Calculated properties

According to r2SCAN+rVV10, Hg2HfCl6 (P312) has a volume of 32 Å³ per atom.

According to r²SCAN, tetragonal AlInK2S4 (I-4, #82) has a volume of 27 Å³ per atom.

According to r2SCAN+D4, rhombohedral AuICl2 (R3m, #160) has a volume of 32 Å³ per atom.

According to r²SCAN, Na4Nb4Mo5O27 (C2) has a volume of 13 Å³ per atom.

At the r²SCAN level, cubic BePtCa (P213, #198) shows a volume of 19 Å³ per atom.

According to r²SCAN, YNiAlSi (Cmcm) has a volume of 17 Å³ per atom.

At the r²SCAN level, orthorhombic CuLu3C4 (Immm, #71) shows a volume of 13 Å³ per atom.

According to r²SCAN, LiAlTe2 (Pna21) has a volume of 30 Å³ per atom.

At the r²SCAN level, VBe4C3 (R-3m) shows a volume of 7 Å³ per atom.

According to r2SCAN+rVV10, rhombohedral Zr2MgCF4 (R-3m, #166) has a volume of 12 Å³ per atom.

At the r²SCAN level, Li2MgPt (F-43m) shows a volume of 15 Å³ per atom.

At the r2SCAN+rVV10 level, monoclinic TlSeCl (P2, #3) shows a volume of 28 Å³ per atom.